Formula & Case & Theory & Remark & Enthalpy minus the summed enthalpies of the isolated reactants, all at 298 K [kJ/mol] \\
\hline
reactant complex of the gas-phase oxidative addition Ru(tmm)(CO)2 + HI → RuH(tmm)I(CO)2 & singlet; tmm: trimethylenemethane & PW6B95-D3(BJ)//ωB97X-D3(BJ) & not checked against measurements & -73.9 \\
reactant complex of the gas-phase reaction Si(CH3)3(N(CH3)2) + Si(OH)3(Si(OH)3) → Si(CH3)3(Si(OH)3) + Si(OH)3(N(CH3)2) & singlet; second reactant: a molecular model of an oxygen vacancy, which is an Si-Si bond; surface modeled: silica & r2SCAN-D4//ωB97X-D3(BJ) & not checked against measurements & -50.0 \\
reactant complex of the gas-phase ligand exchange Ru(Me-amd)2(CO)2 + Al(CH3)3 → Ru(Me-amd)(CH3)(CO)2 + Al(Me-amd)(CH3)2 & singlet; Me-amd: N,N'-dimethylacetamidinate & PW6B95-D3(BJ)//ωB97X-D3(BJ) & not checked against measurements & -99.2 \\
the reactant complex of the gas-phase protolysis SiHCl3 + (CH3)2NNH2 → SiCl3NHN(CH3)2 + H2 & singlet & PBE0-D3(BJ)//ωB97X-D3(BJ) & not checked against measurements & -27.5 \\
pre-reaction adduct for gas-phase formation of SiCl(CH₂)(CH₃)₂ and Si(OH)(OSiH₃)₃ from SiCl(CH₃)₃ and Si(O)(OSiH₃)₃ & doublet; second reactant: a molecular model of a non-bridging oxygen, which is an Si-O radical; surface modeled: silica & ωB97M-V//ωB97X-D3(BJ) & not checked against measurements & -29.0 \\
reactant complex of the gas-phase protolysis Cu(acac)2 + N2H4 → Cu(NH2NH)(acac) + Hacac & doublet; Hacac: acetylacetone (enol), acac: acetylacetonate & r2SCAN-D4//ωB97X-D3(BJ) & not checked against measurements & -43.6 \\
an intermediate of the gas-phase abstraction MoO2I2 + SiH3 → MoO2I + SiH3I & doublet, with both the old and the new bonds, off the path & ωB97M-V//ωB97X-D3(BJ) & not checked against measurements & -121.8 \\
the reactant complex of the gas-phase reaction Al(CH3)3 + Si(OH)(CH3)(OSiH3)2 → Al(OSi(CH3)(OSiH3)2)(CH3)2 + CH4 & singlet; second reactant: a molecular model of a silanol beside a methyl; surface modeled: a low-k organosilicate & r2SCAN-D4//ωB97X-D3(BJ) & not checked against measurements & -77.9 \\